Task: estimate the rev-vdW-DF2 result for the band of the symmetric C-H stretch of CH3 bonded to N (one mode per cell) at the reacting site after the step (O)2Hf(NEtMe)2* + H2O → (O)2Hf(NEtMe)(OH)* + HNEtMe (earlier: Hf(NEtMe)4 binds at O-H and loses NEtMe as HNEtMe, then the grafted group loses NEtMe as HNEtMe to another O-H) on a-SiO<sub>2</sub> with 4.1 surface OH sites per nm² (lateral cell size 1.5 nm²) (remark: such values missed their lab check in r2SCAN+rVV10; one small patch, and a learned potential made the glass; the product may have lower forms).
Answer: band position (harmonic approximation) 2882 cm⁻¹

Task: estimate the r2SCAN+rVV10 result for the band of the bend of OH bonded to two Hf (the lower in wavenumber of 2 such; one mode per cell) at the reacting site before the step O-H* + AlEt3 → O-AlEt2* + C2H6 on hydroxylated m-HfO<sub>2</sub>(-111) (2.3 terminal OH and 2.3 μ-OH per nm²) (lateral cell size 1.3 nm²) (remark: such values missed their lab check in r2SCAN+rVV10).
Answer: band position (harmonic approximation) 945 cm⁻¹ and harmonic vibrational frequency upon H-to-D isotopic substitution 687 cm⁻¹

Q: What does PBEsol give for the band of the skeletal bend at CH bonded to two C and Ru (mixed with the skeletal bend at Ru bonded to six C and N; skeletal bend at C bonded to O and Ru; the lower in wavenumber of 2 such; 2 modes per cell) at the reacting site after the step Ru(chd)(CO)3 → Ru(chd)(CO)2* + CO (chd = 1,3-cyclohexadiene) on β-Si3N4(0001) with 6.0 NH2 and 6.0 NH per nm² (1.5 nm² cell) (remark: such values missed their lab check in r2SCAN+rVV10; the product may have lower forms)?
A: The harmonic freq. (intensity-weighted avg.) is 529 cm⁻¹.

Task: estimate the r2SCAN+rVV10 result for the band of the W-F stretch of F bonded to W (one mode per cell) at the reacting site after the step WF6 → WF5* + F* on Ru(0001), with a quarter layer of O in hcp hollows (2×2) (lateral cell size 1.0 nm²) (remark: such values missed their lab check in r2SCAN+rVV10; the product may have lower forms).
Answer: band position (harmonic approximation) 660 cm⁻¹

Q: What does PBEsol give for the band of the Si-Cl stretch of Cl bonded to Si (mixed with the antisymmetric Si-C stretch of C bonded to four Si; 2 modes per cell) at the reacting site after the step SiH2Cl2(g) → SiH2Cl* + Cl* (at the two atoms of one dimer (bare Si and bare C)) on Si(001)-2×1 with adsorbed H on all spectator sites (lateral cell size 2.4 nm²) (remark: the product may have lower forms; less sure, as it couples to atoms that were held)?
A: The harmonic freq. (intensity-weighted avg.) is 512 cm⁻¹.

Q: What does HSE06 at r2SCAN's lattice give for N on P's site next to P on In's site in zinc-blende InP in F-43m (charge 0, C3v symmetry, local vibrational mode: the 2nd highest of 7 found about its light atoms, 2-fold degenerate) (remark: further local modes may be missing)?
A: The harmonic vibrational frequency (64-site supercell, single k-point) is 394 cm⁻¹.

Task: estimate the rev-vdW-DF2 result for the band of the antisymmetric deformation of CH3 bonded to Si (4 modes per cell) at the reacting site after the step O-H* + O-SiMe2(NMe2)* → (O)2SiMe2* + HNMe2 (earlier: SiMe2(NMe2)2 binds at O-H and loses NMe2 as HNMe2) on amorphous InGaZnO4 with 6.9 OH per nm² (1.2 nm² cell) (remark: such values missed their lab check in r2SCAN+rVV10; one small patch, and a learned potential made the glass; the product may have lower forms).
Answer: harmonic freq. (intensity-weighted avg.) 1407 cm⁻¹

Task: estimate the RPBE at r2SCAN's lattice result for the N–Zr complex (N<sub>O</sub>–Zr<sub>Al</sub>) in alpha-Al<sub>2</sub>O<sub>3</sub> in #167 (charge -1, C1 symmetry, local vibrational mode: the only one) (remark: its lab check passed, but had no case like this; may lie within the host's longitudinal optical band).
Answer: harmonic wavenumber ν̃ 913 cm⁻¹

Task: estimate the PBEsol at r2SCAN's lattice result for Be on Ga's site next to interstitial H in CuAu-I ordered InGaAs2 in P-4m2 (In and Ga in alternate (001) planes (the real alloy is mostly random), charge 0, Cs symmetry, local vibrational mode: the highest of 6, mainly a stretch of As-H) (remark: the cell may be too small).
Answer: harmonic vibrational frequency (64-site supercell, single k-point) 1884 cm⁻¹

Q: What does r2SCAN+rVV10 give for a gain peak (mostly the C-H stretch of CH3 bonded to Al and Mo) in the infrared difference spectrum (after less before, reacting groups only, field normal to the surface, 20 cm-1 line width) of the step AlMe3 → AlMe2* + Me* on clean Mo(110) (lateral cell size 1.1 nm²) (remark: such values missed their lab check in r2SCAN+rVV10; the product may have lower forms)?
A: The band position (harmonic approximation) is 2717 cm⁻¹.

Q: What does RPBE at r2SCAN's lattice give for Al on La's site next to Si on La's site in hexagonal La2O3 in P-3m1 (charge -1, C1 symmetry, local vibrational mode: the 3rd highest of 7, mainly a stretch of O-Si) (remark: its lab check passed, but had no case like this; the structure may be metastable in r2SCAN)?
A: The harmonic wavenumber ν̃ is 656 cm⁻¹.

Task: estimate the PBEsol result for the band of the bend of SH bonded to Ge (the higher in wavenumber of 2 such; one mode per cell) at the reacting site before the step S-H* + SiMe3(NMe2) → S-SiMe3* + HNMe2 on Ge(100)-(2×1), with one SH and one H on each dimer, and every SH on the same side of the row (1.3 nm² cell).
Answer: band position (harmonic approximation) 713 cm⁻¹